Al2O3(0001) (α phase, clean surface), surface Al atom (bonded to 5 O; 1.6 Å below the adsorbate-free surface's top heavy atom) beside reacted WF6 (split into F4W (on Al and O) and 2 × F (on Al)), adsorption density 0.73 nm⁻² by HSE06 ΔSCF on r2SCAN+rVV10 geometries (remark: its lab check passed, but had no case like this; other products may be lower) -> Al 2p3/2 binding energy shift relative to the substrate peak 0.90 eV
bare RuAl(110), surface Al atom (bonded to 6 Ru and 3 Al, and to C and Mo of the adsorbate; level with the adsorbate-free surface's top heavy atom; one of 2 alike) beside intact adsorbed Mo(CO)6, coverage 1.00 per nm² by RPBE ΔSCF on r2SCAN+rVV10 geometries (remark: its lab check passed, but had no case like this; at best metastable, as a reacted form is lower) -> Al 2p3/2 binding energy shift relative to the substrate peak 0.50 eV
pristine NiAl (110) facet, surface Al atom (bonded to 6 Ni and 3 Al, and to Cl and Mo of the adsorbate; 0.1 Å above the adsorbate-free surface's top heavy atom) beside reacted MoOCl4 (split into Cl3MoO (on Al and Ni) and Cl (on Al and Ni)), adsorption density 1.08 nm⁻² by r2SCAN ΔSCF on r2SCAN+rVV10 geometries (remark: its lab check passed, but had no case like this; other products may be lower) -> Al 2p3/2 binding energy shift relative to the substrate peak 0.51 eV, Al 2p3/2 core-level shift excluding final-state screening, relative to the same line of the substrate 0.60 eV, final-state contribution to the Al 2p3/2 core-level shift relative to the substrate peak -0.09 eV
pristine AlN (10-10) facet, surface Al atom (bonded to 3 N, and to S of the adsorbate; level with the adsorbate-free surface's top heavy atom; Al-N 1.80 to 1.92 Å, Al-adsorbate S 2.54 Å) beside reacted EtSH (split into C2H5S (on Al) and H (on N)), adsorption density 1.08 nm⁻² by r2SCAN ΔSCF on r2SCAN+rVV10 geometries (remark: its lab check passed, but had no case like this; other products may be lower) -> Al 2p3/2 binding energy shift relative to the substrate peak 0.44 eV, Al 2p3/2 core-level shift excluding final-state screening, relative to the same line of the substrate 0.46 eV, final-state contribution to the Al 2p3/2 core-level shift relative to the substrate peak -0.02 eV